{"formula": "wurtzite Al0.67Sc0.33N with La on 8.33% of the cation sites", "case": "(0001) film at 0% biaxial strain, one quasi-random Al28Sc16La4N48 cell", "xc": "r2SCAN+rVV10", "mean basal-plane Born effective charge of N (⊥ c) [e]": -2.90, "mean Z*∥(N), parallel to c [e]": -3.02}
{"formula": "α-In2Se3-type In2S3 monolayer", "case": "+1% in-plane biaxial strain, relaxed starting from a polar phase, metal coordination number 4 in the lower sublayer and 6 in the upper", "xc": "DFT-PBEsol", "remark": "not checked against measurements", "vacuum-aligned VBM (upper-side vacuum) [eV]": -7.065, "energy of the conduction band bottom with the top-side vacuum level set to zero [eV]": -5.926}